Calculated properties

At the HSEsol level, triclinic Li2CdAl2Te5 (P1) shows a formation energy from the elements of -0.76 eV/atom.

At the HSE06 hybrid DFT level, Cs2ZrF6 (Fm-3m) shows a formation energy from the elements of -3.54 eV/atom.